DFT results

B3P2As (space group No. 25) | PBEsol | longitudinal speed of sound in a polycrystal: 9.682 km/s | transverse speed of sound in a polycrystal: 6.254 km/s | elastic Debye temperature: 887.4 K
SrPb2SnTe3S (space group Pm) | HLE17 | mean electron mass: 0.36 electron masses
AlSe2 (space group No. 2) | r2SCAN+D3(BJ) | density: 3.955 g/cm³ | mean distance to the nearest neighbour: 2.358 Å | lattice constant a: 3.830 Å | lattice constant b: 5.451 Å | lattice constant c: 7.718 Å | mean distance from the Se site to its first shell of neighbours: 2.412 Å
In2GaP3 (space group Immm) | LDA | calculated band gap: 0.00 eV